Simulation summary

Within r²SCAN+rVV10, a free-standing (011) film of 8 cation layers cut from polar orthorhombic (Pca21) ZrO2 (polar axis c, at -1.5% biaxial strain, with 1 × (OH⁻ added on the positive face and H⁺ added on the negative face) per 37 Å² cell) (remark: not checked against measurements) is found to have an interlayer separation Δz between cation planes 7 and 8 (plane 1 at the positive polar surface) of 1.668 Å. a free-standing (101) slab of polar orthorhombic (Pca21) Hf0.5Zr0.5O2 with 12 cation layers (clean slab, c as the polar axis, Hf layers alternating with Zr layers) was studied in r²SCAN+rVV10 (remark: not checked against measurements; it may have no barrier to the lower form; only metastable), where its interlayer separation Δz between cation planes 7 and 8 (plane 1 at the positive polar surface) equals 1.841 Å, its interlayer separation Δz between cation planes 8 and 9 (plane 1 at the positive polar surface) equals 1.825 Å, its interlayer separation Δz between cation planes 9 and 10 (plane 1 at the positive polar surface) equals 1.875 Å, its interlayer separation Δz between cation planes 10 and 11 (plane 1 at the positive polar surface) equals 1.937 Å and its interlayer separation Δz between cation planes 11 and 12 (plane 1 at the positive polar surface) equals 1.604 Å. Within r²SCAN+rVV10, a free-standing (101) slab of polar orthorhombic (Pca21) HfO2 with 8 cation layers (c-axis polarization, per 36 Å² cell: 1 extra NH2⁻ on the positive side, 1 extra H⁺ on the negative side) (remark: not checked against measurements) is found to have an interlayer separation Δz between cation planes 7 and 8 (plane 1 at the positive polar surface) of 1.615 Å.